Simulation summary

Calculations on ZrBeSi (No. 194) (after r2SCAN structural relaxation) with HSE06 yield a Fermi velocity averaged over the Fermi surface of 6.61 ×10⁵ m/s.

Calculations on a gain peak (mostly the O-H stretch of weakly hydrogen-bonded OH bonded to three Mg) in the infrared difference spectrum (after less before, reacting groups only, field normal to the surface, 20 cm-1 line width) of the step O-H* + SiMe3(NMe2) → O-SiMe3* + HNMe2 on hydroxylated MgO(111), with 13.1 bridging OH per nm² (in-plane cell area of 0.9 nm²) with r2SCAN+rVV10 (remark: such values missed their lab check in r2SCAN+rVV10; the product may have lower forms) yield a harmonic vibrational frequency of 3942 cm-1.

Calculations on co-substituted layered hexagonal AlN (no buckling allowed) with Zn at a cation fraction of 8.33% and O at an anion fraction of 8.33% (fully relaxed Al$_{44}$Zn$_4$N$_{44}$O$_4$ supercell, one special quasi-random structure) with r2SCAN+rVV10 yield a unit-cell volume per cation site of 19.66 Å³ and an axial ratio c/a of 1.267.

Calculations on missing O atom near the interface of amorphous HfO$_2$ with amorphous InGaZnO$_4$ (4.1 Å deep in the a-InGaZnO$_4$ layer measured from interface 2, bonded to 1 Ga and 3 In) with HISS (remark: one site in one model; a metastable level in HSE06; the glass itself may hold the carrier; the same calculation in HSE06 missed its lab check) yield a +1/0 CTL referenced to the VBM of amorphous InGaZnO$_4$ of 3.18 eV.

With r2SCAN+rVV10, we obtain for the reaction Si-H + H2 → Si-H + H2 of one molecule with one Si-H bond in a-SiCN:H with 39 at.% H (modeled as Si$_{36}$N$_{22}$C$_{28}$H$_{54}$) (single typical site, bond length 1.49 Å, target Si coordination: 1 H, 1 N, 2 C, leaving H coordination: 1 Si) (remark: not checked against measurements; the glass is a bond-switching model) a relative energy ΔE of the reactant complex (free gas + empty glass = 0) of 0.02 eV.

Calculations on the gas-phase dissociative electron attachment e⁻ + SnH3(NHMe) → SnH3 + NHMe⁻ with ωB97M-V//ωB97X-D3(BJ) (remark: not checked against measurements) yield a thermochemical threshold at 0 K of 2.40 eV.

With PBEsol + Boltzmann transport with a constant mean free path, we obtain for Zr$_2$PdH$_2$ (No. 139) (after r2SCAN structural relaxation) (remark: not checked against measurements) an orbital MR (B ⊥ I, Bλ = 100 T nm, three-axis average) of 1.2 %, an orbital MR (B ⊥ I, Bλ = 1000 T nm, three-axis average) of 39 %, a longitudinal orbital MR (three-axis average, field × mean free path = 100 T nm) of 0.56 % and a longitudinal orbital MR (three-axis average, field × mean free path = 1000 T nm) of 13 %.

Calculations on the gas-phase reaction Ru(C2H5)Cp(CO)2 → RuCp(CO)2 + C2H5 with r2SCAN-D4//PBE0-D3(BJ) (remark: not checked against measurements) yield a heat of reaction, ΔH, at 298 K of 203.1 kJ mol⁻¹.

With r2SCAN+rVV10, we obtain for layered hexagonal (held flat) AlN with Ca on 8.33% of the cation sites and V on 4.17% of the cation sites (stress-free, one quasi-random Al42Ca4V2N48 cell) an average AIM (Bader) charge of Al of 2.52 e, an average AIM (Bader) charge of Ca of 1.39 e, an average AIM (Bader) charge of V of 2.00 e and an average AIM (Bader) charge of N of -2.40 e.

With rev-vdW-DF2 on r2SCAN+rVV10 geometries, we obtain for the reaction Si-OH + H2 → Si-H + H2O of one molecule with one Si-OH bond in amorphous SiO$_2$ (OH/Si = 1/6, modeled as Si$_{36}$O$_{75}$H$_6$) (at the bond giving the lowest saddle point located) (remark: barely checked against measurements; the glass is a bond-switching model; probably about 0.2 eV too low, to judge by coupled cluster on molecules) a reaction barrier measured from the molecule's most stable state beside the bond of 2.04 eV.

Calculations on Ge substituting for Sb in zinc-blende gallium antimonide (No. 216) (N$_{defect}$ = 1e20 cm^-3, charge state -1, free-carrier scattering omitted) with HSE06 (partly with r2SCAN force constants) + T-matrix and Boltzmann transport (remark: the same calculation in r2SCAN missed its lab check on dopants that give free carriers) yield an average phonon-defect scattering rate at 0.5 THz due to the mass difference only of 0.0079 ns⁻¹, an average phonon-defect scattering rate at 1 THz due to the mass difference only of 0.15 ns⁻¹, an average phonon-defect scattering rate at 1.5 THz due to the mass difference only of 1.7 ns⁻¹, an average phonon-defect scattering rate at 2 THz due to the mass difference only of 8.5 ns⁻¹ and an average phonon-defect scattering rate at 3 THz due to the mass difference only of 5.9 ns⁻¹.

Calculations on a (111) superlattice of perovskite SrTiO3 and LaAlO3 (1 and 1 cation planes in turn, stress-free) with r2SCAN+rVV10 (remark: not checked against measurements) yield an energy with respect to 0.5 SrTiO$_3$ + 0.5 LaAlO$_3$ in their perovskite phases of 40.7 meV per formula unit.

Calculations on Al(CH$_3$CH(CH$_2$)CH$_3$)2* → Al(CH$_3$CH(CH$_2$)CH$_3$)* + CH$_3$CH(CH$_2$)CH$_3$* on the Al/Co-terminated CoAl(110) surface with harmonic transition-state theory on r2SCAN+rVV10//rev-vdW-DF2 (remark: the same calculation in rev-vdW-DF2 missed its lab check on barriers; the slab's lower magnetic state isn't used) yield a log10 of the forward rate constant in s⁻¹ at 200 °C of 9.8, a log10 of the forward rate constant in s⁻¹ at 300 °C of 10.4, a log10 of the forward rate constant in s⁻¹ at 400 °C of 10.8 and a log10 of the site-normalized backward rate constant in s⁻¹ at unit coverages, 300 °C of 6.1.

Calculations on Ga,F-codoped polar orthorhombic Hf$_{0.5}$Zr$_{0.5}$O$_2$ (Pca2₁) with Ga on 3.12% of cation sites and F on 1.56% of anion sites (zero external stress, one special quasi-random Zr$_{16}$Hf$_{15}$GaO$_{63}$F cell, domain-wall-free switching with interchange of the spacer and polar layers) with r2SCAN (remark: not checked against measurements; another path to the same state is lower) yield a ferroelectric switching energy barrier of 67.0 meV per formula unit.

Calculations on gaseous Mg(OAc)2⁻ (doublet, anion of: bis(acetato)magnesium) with ωB97X-D3(BJ) (remark: the ion is at best metastable) yield a shortest Mg–O bond length (central atom to ligand) of 2.099 Å, a largest Mg–O separation between centre and ligand of 2.152 Å, a min ∠O-Mg-O of 62 degrees and a largest angle subtended at Mg by two O atoms of 147 degrees.

With r2SCAN, we obtain for an O atom (bonded to 1 Ga and 2 Zn; 1.97 Å from the defect) at interstitial H (charge +1; as a hydroxyl; nearest metals Zn at 2.3 Å, Zn at 2.4 Å, Ga at 2.5 Å, Zn at 2.5 Å and Zn at 2.6 Å) in amorphous gallium zinc oxide with an atomic Ga:Zn ratio of 1:2 (remark: not checked against measurements; a learned potential made the glass; without the cell's charged background, about 0.2 eV higher per unit of positive charge; with the core hole its sign may differ) a ΔE$_B$(O 1s, initial state) with respect to the pristine-film O average of -0.17 eV and an initial-state ΔBE(O 1s) vs. the same atom without the defect of 0.17 eV.

Calculations on the H-S pair (interstitial H and S off-centre on a vacant Al site) in aluminum (Al) (No. 225) (supercell size: 108 sites) with PBEsol on rescaled r2SCAN geometries (remark: not checked against measurements; takes r2SCAN's k-mesh correction, which is too large for this functional; may include binding to the vacancy beside S; only an order of magnitude, with no vibrational entropy) yield a log₁₀ K$_{pair}$ at 100 °C (dilute-limit equilibrium ratio of pair concentration to the product of isolated-solute concentrations, all per host atom) of 3.6 and a log₁₀ K$_{pair}$ at 400 °C (dilute-limit equilibrium ratio of pair concentration to the product of isolated-solute concentrations, all per host atom) of 2.0.

With r2SCAN, we obtain for a Ga atom (bonded to 4 O at 1.83 to 1.90 Å) (the higher in coupling of 2 such) in non-crystalline Ga$_2$O$_3$ (non-defective cell, melt-quench realization 1) (remark: such values missed their lab check; a learned potential made the glass) a ⁷¹Ga NMR quadrupolar coupling parameter C_Q of -20.2 MHz and an EFG tensor asymmetry of 0.29.

With rev-vdW-DF2, we obtain for the sublimation Mo4F20(s) → Mo4F20(g) (molecular crystal, space group C2/m, 1 formula unit per primitive cell) (remark: this method missed its lab check on differences between like compounds; probably too high, as the crystal has no thermal expansion or disorder; the crystal's vibrations may need more k-points; a very soft mode may overstate the entropy and pressure) a sublimation entropy ΔS$_{sub}$ at 298 K and 1 bar of 275 J/(mol K).

With r2SCAN with HSE06 band edges, we obtain for interstitial Cl in CuAu-I Ga$_{0.5}$Al$_{0.5}$As (ordered alloy, under the most favorable growth conditions for the defect, Δμ_Cl = -1.96 eV relative to the elemental phase) (remark: a lower state may be missing; not checked against measurements) a formation energy in the +1 charge state with the Fermi level at the valence band maximum of 2.75 eV, a formation energy in the 0 charge state with the Fermi level at the valence band maximum of 3.96 eV, a formation energy in the -1 charge state with the Fermi level at the valence band maximum of 4.64 eV and a defect formation energy with E$_F$ halfway between the VBM and CBM of 3.67 eV.

Calculations on gaseous ReBr⁻ (sextet, anion of: rhenium monobromide) with ωB97X-D3(BJ) yield a ZPE correction of 0.010 eV and a harmonic frequency of 155 cm-1.

Calculations on the reaction N-H* + AlMe3 → N-AlMe2* + CH4 (first ligand exchange) on Si(100)-(2×1), with one NH2 and one H on each dimer, and every NH2 on the same side of the row (1.18 nm² cell) with HSE06-D3(BJ)//r2SCAN+rVV10 (remark: r2SCAN+rVV10 missed its lab check on barriers) yield a transition-state energy above the adsorbed reactants of 1.13 eV, an energy of the activated complex with the isolated reactants taken as zero of -0.28 eV and a reverse activation barrier E$_a$,r with respect to the adsorbed products of 1.20 eV.

With ωB97M-V//ωB97X-D3(BJ), we obtain for gaseous Ru(CO)4(N2) (name: tetracarbonyl(dinitrogen)ruthenium) an energy change of the cation on relaxation from the neutral geometry of -1.15 eV.

With B3LYP-D4/C-PCM, we obtain for the aqueous cleavage of the Si-Si bond of SiH2(SiH3)-SiH3 (a cluster model of silicon) by two HF (3 further explicit waters, etchant at 1 mol/L, its parts already together, direct path with no adduct) (remark: this method missed its lab check) a Gibbs free energy rise ΔG (25 °C, between the two barrier-defining points of ωB97M-V) of 140.8 kJ mol⁻¹.